Computed values

| Compound | Symmetry | System | Method | Remark | E_surf [J/m2] |
|---|---|---|---|---|---|
| GeV2S4 (100) surface | Fd-3m | - | r2SCAN | - | 0.6 |
| MoF3 (001) surface | Cmcm | - | r2SCAN+U | - | 0.8 |
| WKO3 (110) surface | Pm-3m | - | r2SCAN | - | 1.4 |
| Co4Mn2GeAs (100) surface | P4/mmm | - | r2SCAN | - | 1.9 |
| WZr3N6 (332) surface | Ia-3 | - | r2SCAN | - | 1.3 |
| FeNaSe2 (10-10) surface | R3 | - | r2SCAN+rVV10 | may be polar | 0.5 |
| Na2Rb3SiP3 (031) surface | Ibam | - | r2SCAN | may be polar | 0.3 |
| MnTiH (102) surface | Pmma | - | r2SCAN | - | 1.9 |
| HgAgSiF7 (001) surface | I2_12_12_1 | - | r2SCAN | - | 0.1 |
| Tl3In2O10H5 (210) surface | Pmn2_1 | - | r2SCAN+rVV10 | - | 1.0 |
| Fe2MnSi | Fm-3m | (100) surface | r2SCAN | - | 2.2 |
| Zn3CuIr (100) surface | Cmmm | - | r2SCAN | - | 1.5 |
| TcRe2O6 (2-1-12) surface | P-31m | - | r2SCAN | - | 1.9 |
| CdSn2As2 | I41/amd | (001) surface | r2SCAN+rVV10 | - | 0.6 |
| YFe2Al2C | P4/mmm | (103) surface, no spin | PBEsol | - | 2.0 |
| D1a Ni4W (110) surface | - | spin-paired calculation | r2SCAN | - | 2.9 |
| K3BSe3 (001) surface | P2_1/m | - | r2SCAN+rVV10 | - | 0.3 |
| GdBrCl | P63mc | (0001) surface | r2SCAN+rVV10 | - | 0.1 |
| LaRb2F5 (101) surface | Pnma | - | r2SCAN | - | 0.3 |
| ReZrN2 (111) surface | Pnma | - | PBEsol | - | 1.6 |
| Zn2Se2O7 (01-1) surface | P1 | - | r2SCAN | may be polar | 0.8 |
| rock-salt VH | Fm-3m | (331) surface | r2SCAN | - | 2.1 |
| Cr2Y2C3 (001) surface | C2/m | - | r2SCAN | - | 1.5 |
| Ag2CoSO4F3 (1-10) surface | P1 | - | r2SCAN | - | 0.3 |